Computed values

amorphous Co0.84B0.16 | r2SCAN (remark: a learned potential made the glass) | material density: 8.49 g/cm³